Computed values

compound	symmetry	theory	result
La2Os	#62	r²SCAN	bulk modulus B 58 GPa
σ-Ta2Al	#136	r²SCAN	cell volume per atom 17.0 Å^3/atom
Rh7In(331) slab	#225	r²SCAN	surface formation energy 2.17 J m⁻²
tetragonal Ruddlesden-Popper Sr3Hf2O7	-	HSE06	calculated direct band gap 5.48 eV